1. CaCu4Mg2 (I4/mmm), (1 0 0)-oriented surface, 16.4 Å film: r2SCAN average nearest-neighbour interatomic distance 2.555 Å, slab thickness d between the centres of the outermost atoms 15.34 Å, smallest interatomic separation 2.344 Å
2. Cu2LaSb2Sr (P-3m1), K on the La site, 1 in 4: PBEsol electronic density of states near the Fermi level (within about 0.4 eV) 0.361 states/eV per atom
3. CsAgO (I4/mmm): HSE06 single-crystal elastic constant C44 5.82 GPa, VRH Poisson's ratio 0.333, polycrystalline longitudinal sound velocity 2.598 km/s, v_t (polycrystal) 1.299 km/s, θ_D^el 143.2 K
4. AgLaZn2 (Fm-3m), Sn on the Zn site, 1 in 16: PET-OMAD-S (machine-learned potential) substitution energy E_sub -0.9 eV
5. TlCl (Fm-3m), (001) surface, 19.0 Å film: r2SCAN VBM depth below vacuum 5.7 eV
6. delafossite ScCuO2 (R-3m), (11-20) surface, 8.0 Å film: r²SCAN+D3(BJ)-ATM VBM depth below vacuum 4.1 eV
7. IrRh5VW (Amm2): WC (remark: doubtful: it includes the strain energy of another functional's geometry) formation energy referenced to the Amm2 phases of W2IrRh5 and V2IrRh5 -3.404 meV/atom
8. MgO4V2 (I4_1/amd), In on the Mg site, 1 in 4: r2SCAN (remark: not the ground state) substitution energy E_sub 3.5 eV
9. B8 aluminum phosphide, Pt on the Al site, 1 in 18: HSE06 electronic density of states near the Fermi level (within about 0.4 eV) 0.081 states/eV per atom
10. Y2Cu3Si (Pmm2): PBEsol electronic density of states near the Fermi level (within about 0.4 eV) 0.583 states/eV per atom
11. mercury sulfide (P4_2/mnm), (1 0 1)-oriented surface, 14.4 Å film: HSE06 (remark: doubtful: it includes the strain energy of another functional's geometry) E_surf 0.1 J m⁻²
12. chromium gallium carbide MAX phase, Sb on the Ga site, 1 in 8: PBEsol electronic density of states near the Fermi level (within about 0.4 eV) 0.901 states/eV per atom, near-E_F spin polarization 0.02 %, total spin magnetic moment of the cell 1.205 Bohr magnetons, maximum spin magnetic moment on a single atom 0.634 Bohr magnetons
13. Au8Rh (I4/mmm), (0 0 1)-oriented surface, 6.1 Å film: r2SCAN E_surf 1.2 J m⁻²
14. F6RaSr2 (I4/mmm), (1 0 0)-oriented surface, 6.3 Å film: r²SCAN+rVV10 VBM depth below vacuum 6.5 eV
15. N4NbTiZr2 (P-6m2), neutral N vacancy (7-fold site), 72-atom cell, from the pure elements: PBEsol E_f 2.9 eV
16. Au2Ga2Sn (P63/mmc), (0001) surface, 6.4 Å film: r²SCAN+SOC (remark: doubtful) WF 4.4 eV